According to r2SCAN, Sr3Ag2Zn2P4 (P-3m1) has a formation energy per atom of -0.84 eV atom⁻¹. According to SOGGA, tetragonal Sc3WRu4 (P4/mmm, tetragonal) has a formation energy per atom of -0.37 eV atom⁻¹. According to PBEsol+D3, Cs2TeCl4Br2 (I4/mmm) has a formation energy per atom of -1.66 eV atom⁻¹. At the MACE-MPA-0 (machine-learned potential) level, In3V2NiSe6 (P-62m) shows a formation energy per atom of -0.38 eV atom⁻¹. At the LDA level, tetragonal Mg4Pd3In (P4/mmm, tetragonal) (remark: doubtful: it includes the strain energy of another functional's geometry) shows a formation energy per atom of -0.57 eV atom⁻¹. At the r2SCAN level, rhombohedral Sc2AsTe (R3m, rhombohedral) shows a formation energy per atom of -1.49 eV atom⁻¹. At the AM05 level, monoclinic InGa3Al2Sb6 (Cm, monoclinic) (remark: doubtful: it includes the strain energy of another functional's geometry) shows a formation energy per atom of -0.10 eV atom⁻¹. According to HSE06, trigonal Hf3ZrBi2P2 (P3m1, trigonal) has a formation energy per atom of -1.00 eV atom⁻¹.